Calculated properties

PET-MAD-S 1.6 (machine-learned potential) run on W3VCN (No. 44), -1.5% biaxial strain in the (010) plane finished: volume = 11.6 Å³/atom
hybrid DFT (HSE06) run on CdHg2ZnTe4 (Amm2) finished: electron effective mass = 0.06 m_e
DFT-PBEsol run on SnB2ZrS3O3 (No. 1), on the lattice of PbB2ZrS3O3 finished: lowest optical phonon at the zone centre (negative if imaginary) = 62.52 cm⁻¹, mean electronic relative permittivity = 6.410, long-wavelength refractive index (mean over directions) = 2.532
DFT-PBEsol run on hcp Ir (No. 194) finished: transverse speed of sound in a polycrystal = 2.679 km/s, elastic Debye temperature = 369.1 K [experiment: Ir (A1, Fm-3m): Debye temperature 425 K; Ir (fcc, Fm-3m): transverse speed of sound 3050 m/s]